Be on Ga's site at the As core of the Lomer edge dislocation in GaAs [F-43m] (Burgers vector 1/2⟨110⟩, line along ⟨110⟩, glide plane (001), core structure: 5/7 ring, one defect per 16.0 Å of line) was studied in r2SCAN meta-GGA (remark: this method missed its lab check in Si; includes the potential of a charged line, which depends on the cell; the crystal between the cell's cores is strongly sheared), where its binding energy to the dislocation (positive = attractive) at a Fermi level 0.24 eV above the VBM equals 0.54 eV and its binding energy to the dislocation (positive = attractive) at a Fermi level 0.37 eV above the VBM equals 0.54 eV.
the CsCl-type NiAl(110) / N-terminated rock-salt TaN(111) (7 atomic planes) / CsCl-type NiAl(110) junction (listed from the bottom up, matched at 8:11:8 surface cells, strained by up to 2.4%, each crystal's close-packed rows turned from the last one's by 8° then 8°) was studied in r2SCAN meta-GGA (remark: this method missed its lab check; an idealized interface; a layer is distorted or partly rebuilt; counted to the lower form of the bare face), where its W_ad of the TaN on the lower NiAl equals 1.31 J/m^2.
Within r2SCAN+rVV10, one HCl molecule in GeSe2 glass (at one cell's lowest site, centred 3.3 Å from the nearest atom of the undisturbed glass, closest contact H to Se 2.26 Å, at rest) (remark: a learned potential made the glass) is found to have a QTAIM charge of the molecule of -0.08 e, an intramolecular bond distance of 1.323 Å, a maximum host-atom displacement of 0.24 Å and a host strain energy of 0.04 eV.
A surface O atom (bonded to H and 2 Al, and to Al of the adsorbate; donating 2 H bonds to O; 0.1 Å below the adsorbate-free surface's top heavy atom) beside the adsorbed product of the step O-AlMe(OiPr)* + O3 → O-AlMe(OCMe2-OOOH)* (earlier: AlMe2(OiPr) monomer binds at O-H and loses Me as CH4) on hydroxylated α-Al2O3(0001) termination with 15.3 μ-OH/nm² (coverage 0.73 per nm²) was studied in r2SCAN ΔSCF on r2SCAN+rVV10 geometries (remark: its lab check passed, but had no case like this; the product may have lower forms), where its E_B(O 1s) (adsorbate-free surface E_vac = 0, calibrated to one experimental line) equals 535.90 eV, its ΔE_B(O 1s) relative to the substrate line equals 1.66 eV, its O 1s initial-state shift vs. the substrate line equals 1.04 eV and its final-state contribution to the O 1s core-level shift relative to the substrate peak equals 0.62 eV.
Within r2SCAN meta-GGA, an O atom (bonded to 1 Ga and 2 Zn; 3.71 Å from the defect) at interstitial H (charge +1; as a hydroxyl; nearest metals Ga at 2.3 Å, Zn at 2.5 Å, Zn at 2.5 Å, Ga at 2.9 Å and Ga at 3.1 Å) in amorphous Ga-Zn oxide (Ga:Zn = 2:1) (remark: such values missed their lab check; a learned potential made the glass) is found to have a ¹⁷O QCC (C_Q) of 4.46 MHz and an EFG asymmetry parameter η of 0.44.
A Ga atom (bonded to 4 O; 2.88 Å from the defect) at an O vacancy (charge +2; the missing O was bonded to 3 Ga; nearest metals Ga at 1.9 Å, Ga at 2.2 Å, Ga at 2.9 Å, Ga at 3.0 Å and Ga at 3.2 Å) in Ga2O3 in the amorphous phase was studied in r2SCAN meta-GGA (remark: not checked against measurements; a learned potential made the glass; includes a lasting rearrangement of the glass; without the cell's charged background, about 0.2 eV higher per unit of positive charge; with the core hole its sign may differ), where its initial-state Ga 1s binding energy relative to the average for gallium in the defect-free film equals 0.79 eV and its initial-state Ga 1s core-level shift (CLS) from the same atom's binding energy in the pristine structure equals 0.12 eV.
Within PBEsol on rescaled r2SCAN geometries, oxygen hopping between interstitial positions in niobium mononitride [No. 187] (remark: not checked against measurements; a lower path may have been missed) is found to have a diffusion barrier along [001] without ZPE correction of 2.85 eV and an activation energy for migration parallel to [001] including r2SCAN zero-point energy of 2.80 eV.
Within RPBE on r2SCAN+rVV10 geometries, a short-circuited Ru(0001)/Hf0.5Zr0.5O2(111)/Ru(0001) capacitor with a polar Pca2_1 film (6 cation planes thick, ordered alloy, hcp Ru strained to fit the film, abrupt single-domain model, polarization counted from cubic fluorite, with W in place of the metal of the electrode's first plane at its top interface, polarized away from the top interface) (remark: not checked against measurements) is found to have a shift of the top interface's electron barrier from the unmodified interface's of -0.24 eV.
Within r2SCAN + one-dimensional multiphonon theory with HSE06 coupling, germanium-site ruthenium in rutile germanium oxide [No. 136] (net spin 3 μB at charge +1 and 2 μB at charge 0) (remark: other routes probably dominate; such values missed their lab check badly, and real capture can be far faster) is found to have a direct multiphonon-emission cross section for conduction-band electron capture at room temperature, q = +1 of 4.6e-22 cm² and a hole capture cross-section σ_p at room temperature via direct multiphonon emission, defect charge q = 0 before capture of 5.2e-23 cm².
An O atom (bonded to 2 In and 2 Zn; 3.27 Å from the defect) at an O vacancy holding one H (charge -1; as H on metal; the missing O was bonded to 1 In and 2 Zn; nearest metals Zn at 1.9 Å, Zn at 2.0 Å, In at 2.4 Å, In at 2.7 Å and Zn at 2.8 Å) in amorphous oxide with a metal composition of In:Ga:Zn = 5:1:6 was studied in LAK on r2SCAN geometries (remark: such values missed their lab check; a learned potential made the glass; metals trap two of the electrons, and in HSE06 such forms are almost never as stable as charge +1), where its ¹⁷O QCC (C_Q) equals -3.83 MHz.
Within LAK on r2SCAN geometries, an O atom (bonded to 2 Ga and 1 Zn; 3.98 Å from the defect) at an O vacancy (charge 0; the missing O was bonded to 3 Ga; nearest metals Ga at 1.5 Å, Ga at 1.6 Å, Ga at 2.2 Å, Ga at 3.1 Å and Zn at 3.5 Å) in amorphous Ga-Zn-O with Ga:Zn = 5:1 (remark: such values missed their lab check; a learned potential made the glass; the sign means little, as η is near 1) is found to have a ¹⁷O QCC (C_Q) of -4.04 MHz.
N_O defect near the interface between amorphous HfO2 and the amorphous InGaZn4O7 beneath it (1.7 Å into the amorphous HfO2 from interface 2, at a site bonded to 3 Hf) was studied in HISS (remark: one site in one model; a metastable level in HSE06; the same calculation in HSE06 missed its lab check), where its thermodynamic charge-state transition energy (+1/0) measured from the valence band top of amorphous InGaZn4O7 equals 2.96 eV.
A Zn atom (with a share of the trapped electrons; neighbours O at 1.92, 2.00 and 2.16 Å; nearest metal In at 2.63 Å; 1.57 Å from the defect) at an O vacancy with one H 4.1 Å away (charge -1; as H on metal; the missing O was bonded to 2 In and 2 Zn; the metals nearest to the vacant site are Zn at 1.6 Å, In at 1.8 Å, In at 2.5 Å, In at 3.1 Å and Zn at 3.3 Å) in amorphous In-Zn oxide (In:Zn = 1:1) was studied in r2SCAN meta-GGA (remark: not checked against measurements; a learned potential made the glass; metals trap two of the electrons, and in HSE06 such forms are almost never as stable as charge +1; without the cell's charged background, about 0.2 eV higher per unit of positive charge; with the core hole its sign may differ), where its initial-state Zn 1s binding energy relative to the average for zinc in the defect-free film equals 0.87 eV and its initial-state Zn 1s core-level shift (CLS) from the same atom's binding energy in the pristine structure equals 0.73 eV.
dissociation of adsorbed Ru(cyclo[CCHCHCHCH])(C2H5)(CO)2 into Ru(C2H5)(CO)2* and cyclo[CCHCHCHCH]* on Ru(10-11) was studied in harmonic transition-state theory on rev-vdW-DF2 (remark: this method missed its lab check on barriers), where its log10 of the reverse reaction rate per site in s⁻¹ at unit coverages and 300 °C equals 6.3.
Within r2SCAN+rVV10//rev-vdW-DF2, atomic O coadsorbed with a pre-existing CO adlayer (11.2 nm⁻²) on Al-terminated RuAl(100) (1.07 nm² cell) (remark: the same calculation in rev-vdW-DF2 missed its lab check on clean surfaces; the layer rearranges into a higher form than its reference, and a lower one may exist) is found to have a formation energy referenced to gas-phase H2O and H2 of -0.11 eV and a ΔΔE_ads vs. clean surface (positive = weaker binding) of 0.84 eV.
Within HSE06 hybrid DFT, a Si dangling bond (backed by two Si and one Ge) with B in place of the Si near the interface of SiO2 on Si0.5Ge0.5(001) strained to Si (0.8 Å into the Si0.5Ge0.5 from interface 2) (remark: one site in one model; this method missed its lab check) is found to have an isotropic HFCC (11B) of the atom with the largest spin population, charge state -1 of 57.8 MHz.
IrH(PF3)4(ads) → IrH(PF3)3(ads) + PF3(ads) on IrSi(011) with Si termination, axes b < a < c was studied in rev-vdW-DF2 (remark: this method missed its lab check), where its forward activation barrier from the adsorbed reactant equals 0.24 eV and its transition-state energy relative to the gas-phase reactant equals -0.70 eV.
Within DD-PBE0 on HSE06 geometries, a lutetium–tin defect pair (Lu_Hf–Sn_Hf) in monoclinic hafnium dioxide [No. 14] (charge +1, spin 1, about C1 symmetry, nucleus: O with 3 Hf at 2.05 to 2.21 Å, 2.58 Å from the atom with the most spin) is found to have a ¹⁷O A_iso of -8.57 MHz, a ¹⁷O anisotropic HFCC A_aniso (A∥ = A_iso + 2A_aniso) of -8.88 MHz, a C_Q(¹⁷O) of -2.32 MHz and an integrated spin magnetization in the atom's Voronoi volume of 0.104 electrons.
Within HSE06 hybrid DFT, a gallium–nitrogen defect pair (Ga_Ge–N_Ge) in diamond-cubic germanium (at the measured lattice, charge -1, spin 1/2, about C3v symmetry, nucleus: Ge with 1 N at 2.08 Å and 3 Ge at 2.50 Å, with the most spin, mean of 3 alike) (remark: the cell is far too small for this state; sensitive to the k-mesh; the isotropic part lacks core polarization) is found to have an isotropic component of the germanium-73 hyperfine tensor of -69.7 MHz and a ⁷³Ge axial hyperfine parameter b (defined by A∥ = a + 2b) of -2.29 MHz.
gaseous HfCl3(hmds) (name: (bis(trimethylsilyl)amido)trichlorohafnium) was studied in ωB97M-V//ωB97X-D3(BJ) (remark: not checked against measurements), where its ionization energy without geometry relaxation equals 9.39 eV, its IP_ad equals 8.77 eV, its EA_v equals 0.16 eV, its electron affinity E(optimized neutral) − E(optimized anion) equals 0.91 eV and its negative-ion vertical detachment energy equals 1.90 eV.
SiH(CH3)2(NH2) + NH3 → SiH(CH3)(NH2)2 + CH4 (gas-phase protonolysis) was studied in ωB97X-D3(BJ), where its new Si–N bond length in the first product equals 1.72 Å, its Mayer bond order of the new Si-N bond in the first product equals 1.18, its Hirshfeld stockholder charge on the first product's silicon atom equals 0.41 e, its length of the newly formed H–C bond in the second product equals 1.10 Å and its Mayer bond order (MBO) of the newly formed H–C bond in the second product equals 1.00.
An H atom (neighbours In at 1.71 Å (which has 4 O); nearest O at 2.51 and 2.81 Å) at an O vacancy with one H 2.8 Å away (charge -1; as H on metal; the missing O was bonded to 4 In; the metals nearest to the vacant site are In at 1.7 Å, In at 2.0 Å, In at 2.2 Å, In at 2.4 Å and Ga at 3.4 Å) in amorphous oxide with a metal composition of In:Ga:Zn = 3:2:1 was studied in r2SCAN meta-GGA (remark: such values missed their lab check, which had only other elements; a learned potential made the glass; it may ionize in a larger cell; metals trap two of the electrons, and in HSE06 such forms are almost never as stable as charge +1), where its ²H quadrupolar coupling constant (C_Q) equals 0.062 MHz and its EFG asymmetry parameter η equals 0.03.
Within binary-encounter-Bethe (BEB) theory on G0W0 levels//ωB97X-D3(BJ), gaseous SiH3(nPr) (name: propylsilane) (remark: not checked against measurements) is found to have a 12 eV total electron ionisation (EI) cross-section of 0.109 Å², a 15 eV total electron ionisation (EI) cross-section of 1.61 Å², a 20 eV total electron ionisation (EI) cross-section of 4.87 Å², a 30 eV total electron ionisation (EI) cross-section of 9.52 Å², a 50 eV total electron ionisation (EI) cross-section of 12.9 Å² and a 70 eV total electron ionisation (EI) cross-section of 13.4 Å².
Within r2SCAN+rVV10, a wurtzite-phase Al0.67Sc0.33N (0001) layer between two grounded Ti-terminated TiN (111) contacts (8 cation planes thick, ordered alloy with zigzag chains of the rarer cation, rock-salt TiN strained to fit the film, single domain, with Ga in place of all the outermost cations at its top interface, polarized away from the top interface, planes counted from the interface that the polarization points away from) (remark: not checked against measurements; the electrode is strained by up to 5.6%; an interface reacted) is found to have a local cation–anion polar displacement normal to the interface at cation plane 1 of 0.87 Å, a local cation–anion polar displacement normal to the interface at cation plane 2 of 0.56 Å, a local cation–anion polar displacement normal to the interface at cation plane 3 of 0.58 Å, a local cation–anion polar displacement normal to the interface at cation plane 4 of 0.58 Å, a local cation–anion polar displacement normal to the interface at cation plane 5 of 0.58 Å and a local cation–anion polar displacement normal to the interface at cation plane 6 of 0.58 Å.
Rh_Si in TaSi2(10-12) (Si termination, depth 1.9 Å) was studied in RPBE on rescaled rev-vdW-DF2 geometries (remark: the same calculation in rev-vdW-DF2 missed its lab check on pure metals), where its energy to replace one silicon atom with rhodium using the elemental solids as reservoirs equals 0.67 eV and its E_segr from a like site at 4.2 Å depth to this site (negative if exothermic) equals -0.39 eV.
The reaction B-N + HBr → B-Br + H-N of one molecule with one B-N bond in amorphous SiBCN with 8 at.% H (Si28B24N54C8H10 model) (at one 1.44 Å bond picked as typical, with the attacked B bonded to 2 N and 1 C, and the leaving N to 2 B and 1 Si at angles of 98° and 129° to the bond) was studied in rev-vdW-DF2 on r2SCAN+rVV10 geometries (remark: not checked against measurements; the glass is a bond-switching model; this glass's gap and easiest reactions may be those of defects), where its reactant complex energy with respect to the isolated molecule and the empty glass equals 2.09 eV.
A calcium–hydrogen defect pair (Ca_Zr–H_i) in baddeleyite (zirconium oxide) (charge 0, spin 1/2, about C1 symmetry, nucleus: Zr with 7 O at 2.05 to 2.32 Å, 2.14 Å from the atom with the most spin) was studied in PBEsol on HSE06 geometries (remark: this charge is never the stable one; the isotropic part lacks core polarization), where its Zr-91 spin-dipolar hyperfine constant A_dip (A∥ = A_iso + 2A_dip) equals 0.29 MHz.
An O atom (bonded to 2 In and 2 Zn; 3.63 Å from the defect) at an O vacancy holding two H (charge +2; as one H on metal and a hydroxyl; the missing O was bonded to 4 In; nearest metals In at 1.9 Å, In at 2.4 Å, In at 2.5 Å, In at 2.9 Å and Zn at 3.5 Å) in amorphous In-Zn-O with In:Zn = 2:1 was studied in LAK on r2SCAN geometries (remark: such values missed their lab check; a learned potential made the glass), where its ¹⁷O QCC (C_Q) equals -1.34 MHz.
An ordered monolayer of C6H6O (R-OH → RO* + H*, R = phenyl, H* on a surface anion) on clean hexagonal La2O3(0001) slab (2.99 molecules per nm², 2 per cell) was studied in BEEF-vdW on rev-vdW-DF2 geometries (remark: this kind of calculation missed its lab check; such changes were mostly too negative; includes a rearrangement of the surface), where its ΔΦ (vacuum level shift, no band bending) equals -0.42 eV.
Sc-doped wurtzite ZnO with Sc on 12.5% of cation sites and charge-compensating vacancies on 6.25% of cation sites (stress-free, one quasi-random Zn39Sc6O48 cell) was studied in DFT (PBEsol) (remark: the same calculation in HSE06 missed its lab check), where its computed VBM–CBM gap (counting any defect levels) equals 1.15 eV.
An In atom (bonded to 6 O at 2.11 to 2.35 Å) in amorphous oxide with a metal composition of In:Ga:Zn = 3:1:1 (defect-free, quenched sample 7) was studied in HSE06 on r2SCAN geometries (remark: such values missed their lab check, which had only other elements; a learned potential made the glass), where its quadrupole coupling constant C_Q of ¹¹⁵In equals -141 MHz.
Within r2SCAN-D4/SMD//B3LYP-D4, Si–Ge bond cleavage in Si(GeH3)(OH)2-GeH3 (a cluster model of SiGe) by HF in aqueous solution (6 further explicit waters, etchant at 1 mol/L, associative path) (remark: this method missed its lab check) is found to have a ΔG of the reactant complex vs. separated reactants (25 °C) of 8.3 kJ/mol, a free energy of the Si–F bond-forming transition state TS1 relative to the isolated reactants at 25 °C of 48.5 kJ/mol, a Gibbs free energy of the first intermediate (adduct) relative to the separated reactants at 25 °C of 32.9 kJ/mol, a G(TS2) − G(separated reactants) for the Si–Ge bond-breaking step at 25 °C of 40.4 kJ/mol, a ΔG(IM2) relative to isolated reactants (bond cleaved, new group on central atom, T = 25 °C) of 20.3 kJ/mol and a Gibbs free energy of TS3 (H transfer) relative to the separated reactants at 25 °C of 18.9 kJ/mol.